Calculated properties

Q: What does TASK give for Al replacing In, plus added F, near the interface of an amorphous HfO2 layer on amorphous In2O3 (depth in a-In2O3 = 6.7 Å, relative to interface 1) (remark: one site in one model; a metastable level in HSE06; the glass itself may hold the carrier; includes a wider rearrangement of the stack; the same calculation in HSE06 missed its lab check)?
A: The defect level (0/-1) above E_V of a-In2O3 is 0.59 eV.